Computed values

SiC (space group P6$_3$, #173) (start: r²SCAN, carriers: holes) was studied in G₀W₀@r2SCAN, with spin-orbit coupling where it matters, averaged at 300 K, over all directions, where its mean hole mass by G0W0 equals 0.65 mₑ. In experiments on SiC (4H, P63mc), the hole mass is 1 m_e (300 K).
Within G₀W₀@r2SCAN, with spin-orbit coupling where it matters, averaged at 300 K, over all directions, BiMgCdAlTe$_2$ (space group P3m1, #156) (start: r²SCAN, carriers: holes) is found to have a mean hole mass by G0W0 of 0.14 mₑ.
Cd2Nb2O7 (space group Fd-3m) was studied in G₀W₀@r2SCAN, with spin-orbit coupling where it matters, averaged at 300 K, over all directions, where its mean hole mass by G0W0 equals 1.40 mₑ.
Within G₀W₀@r2SCAN, with spin-orbit coupling where it matters, averaged at 300 K, over all directions, GeSi$_3$C$_4$ (space group Pmc2$_1$, #26) is found to have a mean hole mass by G0W0 of 0.85 mₑ.
Within G₀W₀@r2SCAN, with spin-orbit coupling where it matters, averaged at 300 K, over all directions, Ca2SnGeTe4 (space group Pm) (start: r²SCAN, carriers: holes) is found to have a mean hole mass by G0W0 of 0.21 mₑ.
Ga$_7$AlSb$_4$As$_4$ (space group P2, #3) was studied in G₀W₀@r2SCAN, with spin-orbit coupling where it matters, averaged at 300 K, over all directions, where its mean hole mass by G0W0 equals 0.36 mₑ.
Ra2HfO4 (space group Pbam) was studied in G₀W₀@r2SCAN, with spin-orbit coupling where it matters, averaged at 300 K, over all directions, where its mean hole mass by G0W0 equals 1.61 mₑ.
Within G₀W₀@r2SCAN, with spin-orbit coupling where it matters, averaged at 300 K, over all directions, Sr$_3$PbO$_4$ (space group I$\bar{4}$3m, #217) (start: r²SCAN, carriers: holes) is found to have a mean hole mass by G0W0 of 0.28 mₑ.
Within G₀W₀@r2SCAN, with spin-orbit coupling where it matters, averaged at 300 K, over all directions, ZnGeTe$_2$ (space group P3m1, #156) is found to have a mean hole mass by G0W0 of 0.48 mₑ.
MgAl$_2$S$_4$ (space group Fd$\bar{3}$m, #227) was studied in G₀W₀@r2SCAN, with spin-orbit coupling where it matters, averaged at 300 K, over all directions, where its mean hole mass by G0W0 equals 0.96 mₑ.
argutite (GeO$_2$) was studied in G₀W₀@r2SCAN, with spin-orbit coupling where it matters, averaged at 300 K, over all directions, where its mean hole mass by G0W0 equals 1.43 mₑ.